DFT results

## MoF₆ (g) + 3 HCHO (g) = Mo (s) + 3 CO (g) + 6 HF (g)
ωB97M-V with measured sublimation enthalpies results
remark: this method missed its lab check
reaction enthalpy at 298 K: -0.54 eV

## reaction Ru(dmbd)(CO)3(g) + 6 (CH3)2NNH2(g) → Ru(s) + 6 CH3NCH2(g) + 6 HCN(g) + 3 CO(g) + 11 H2(g), dmbd: 2,3-dimethylbutadiene
ωB97M-V with measured sublimation enthalpies results
remark: this method missed its lab check
reaction enthalpy at 298 K: 10.19 eV

## reaction 1/2 [RhCl(PF3)2]2(g) + 1/2 SiH4(g) → Rh(s) + 2 PF3(g) + 1/2 SiCl2(g) + H2(g)
CCSD(T) with measured sublimation enthalpies results
reaction enthalpy at 298 K: 0.91 eV

## reaction 6 Al(CH3CH(CH2)CH3)3(g) + Ru(CO)5(g) → RuAl6(s) + 9 CH3CH(CH3)CH3(g) + 9 CH3C(CH2)CH3(g) + 5 CO(g)
CCSD(T) with measured sublimation enthalpies and rev-vdW-DF2's formation energy of the solid results
reaction enthalpy at 298 K: -0.24 eV

## reaction Ir(C2H4)2(acac)(g) + 47/4 O2(g) → Ir(s) + 9 CO2(g) + 15/2 H2O(g), acac: acetylacetonate
ωB97M(2) with measured sublimation enthalpies results
remark: the same calculation in ωB97M-V missed its lab check
reaction enthalpy at 298 K: -51.44 eV

## reaction Ti(N(CH3)2)2Cl2(g) + 2 SiCl4(g) + 4 H2(g) → TiSi2(s) + 2 CH3NCH2(g) + 10 HCl(g)
ωB97M-V with measured sublimation enthalpies and rev-vdW-DF2's formation energy of the solid results
remark: this method missed its lab check
reaction enthalpy at 298 K: 9.43 eV

## MoSi₂(s) formation via Mo(PF₃)₆(g) + 2/3 Si₃H₈(g) → MoSi₂(s) + 6 PF₃(g) + 8/3 H₂(g)
ωB97M-V with measured sublimation enthalpies and rev-vdW-DF2's formation energy of the solid results
remark: this method missed its lab check
reaction enthalpy at 298 K: 0.30 eV

## overall reaction PtCl₂(CO)₂ (g) + 2SiH₄ (g) → PtSi (s) + SiCl₂ (g) + 2CO (g) + 4H₂ (g)
ωB97M-V with measured sublimation enthalpies and rev-vdW-DF2's formation energy of the solid results
remark: this method missed its lab check
reaction enthalpy at 298 K: -1.71 eV